| formula | symmetry | system | theory | remark | result |
|---|---|---|---|---|---|
| MgRhZn | I4mm | Sn substituting for Zn, 1 in 9 | SOGGA | - | density of states within about 0.4 eV of the Fermi energy 0.312 states/eV per atom |
| Hf2VTa6C6 | Immm | - | MS-PBEl | - | density of states within about 0.4 eV of the Fermi energy 0.412 states/eV per atom; maximum spin magnetic moment on a single atom 0.000 Bohr magnetons |
| TaW5As6 | Amm2 | - | DFT-HSE06 | - | density of states within about 0.4 eV of the Fermi energy 0.399 states/eV per atom |
| 1T-titanium diselenide | - | - | rev-vdW-DF2 | - | density of states within about 0.4 eV of the Fermi energy 0.344 states/eV per atom |
| TiTaGe | I4/mmm | neutral titanium vacancy, supercell size: 30 atoms | r²SCAN+SOC | - | density of states within about 0.4 eV of the Fermi energy 0.659 states/eV per atom |
| Hf4AlC2Te | P-6m2 | neutral hafnium vacancy (site 1 of 2), supercell size: 32 atoms | DFT-r2SCAN | - | density of states within about 0.4 eV of the Fermi energy 0.296 states/eV per atom |
| MoFeRh14 | P4/mmm | neutral Rh vacancy (site 1 of 5), 32-atom cell | DFT-PBEsol | - | density of states within about 0.4 eV of the Fermi energy 1.212 states/eV per atom; spin polarization around the Fermi energy 5.51 %; total magnetization of the cell 6.804 Bohr magnetons; maximum spin magnetic moment on a single atom 2.953 Bohr magnetons |
| TaMoS2Se2 | Pmc21 | neutral Ta-on-Mo antisite, 24-atom cell | N12 | - | density of states within about 0.4 eV of the Fermi energy 0.538 states/eV per atom |
| CaLaPdCu | F-43m | neutral copper-on-palladium antisite defect, supercell size: 32 atoms | HSE12s | - | density of states within about 0.4 eV of the Fermi energy 0.547 states/eV per atom |
| Pu2AsP | P4/mmm | - | BEEF-vdW | - | density of states within about 0.4 eV of the Fermi energy 2.663 states/eV per atom; spin polarization around the Fermi energy 98.74 %; maximum spin magnetic moment on a single atom 5.013 Bohr magnetons; mixing energy relative to PuAs and PuP in the Fm-3m structure 15.85 meV per atom |
| BaIr2 | P4_332 | copper incorporated on the iridium sublattice, site fraction 1/16 | rev-vdW-DF2 | - | density of states within about 0.4 eV of the Fermi energy 0.614 states/eV per atom |
| SrRhCoO6 | P312 | neutral O vacancy, 27-atom cell | DFT-PBEsol | doubtful | density of states within about 0.4 eV of the Fermi energy 0.709 states/eV per atom; spin polarization around the Fermi energy -4.36 %; total magnetization of the cell 0.146 Bohr magnetons; maximum spin magnetic moment on a single atom 0.522 Bohr magnetons |
| La6In2CO | Fm-3m | zinc incorporated on the indium sublattice, site fraction 1/8 | DFT-HSE06 | - | density of states within about 0.4 eV of the Fermi energy 0.450 states/eV per atom |
| Mg5ZnGa6 | Immm | indium incorporated on the magnesium sublattice (site 1 of 3), site fraction 1/15 | DFT-r2SCAN | - | density of states within about 0.4 eV of the Fermi energy 0.323 states/eV per atom |
| indium monoselenide (InSe) | Pmmn | lead incorporated on the indium sublattice (6-fold site), site fraction 1/12 | MGGAC | - | density of states within about 0.4 eV of the Fermi energy 0.139 states/eV per atom |
| Ta6V2Pd | Immm | - | DFT-HSE06 | - | density of states within about 0.4 eV of the Fermi energy 0.713 states/eV per atom; mixing energy relative to Ta8Pd and V8Pd in the I4/mmm structure 8.577 meV per atom |
| TiNbMo2 | P4/mmm | - | DFT (LDA) | - | density of states within about 0.4 eV of the Fermi energy 1.172 states/eV per atom |
| Ba4Pd3 | I-43d | nickel incorporated on the palladium sublattice, site fraction 1/12 | DFT-PBEsol | - | density of states within about 0.4 eV of the Fermi energy 0.551 states/eV per atom |
| Mo4C3Si | Pmm2 | neutral silicon-on-carbon antisite defect (site 3 of 3), supercell size: 32 atoms | DFT-PBEsol | - | density of states within about 0.4 eV of the Fermi energy 0.372 states/eV per atom |
| ZrTi2TaGe2 | P4mm | - | BEEF-vdW | - | density of states within about 0.4 eV of the Fermi energy 0.715 states/eV per atom |
| Pd3TlH | Pm-3m | neutral palladium vacancy, supercell size: 40 atoms | WC | - | density of states within about 0.4 eV of the Fermi energy 0.158 states/eV per atom |
| LaCu2Bi2S2O4 | I4/mmm | - | DFT (LDA) | - | density of states within about 0.4 eV of the Fermi energy 0.365 states/eV per atom |
| Hf5TiC3N3 | P3m1 | neutral N vacancy (site 3 of 3), 36-atom cell | DFT-PBEsol | - | density of states within about 0.4 eV of the Fermi energy 0.256 states/eV per atom |
| Sc3Cu4Si4 | C2/m | neutral copper vacancy, supercell size: 33 atoms | r²SCAN+rVV10 | - | density of states within about 0.4 eV of the Fermi energy 0.286 states/eV per atom |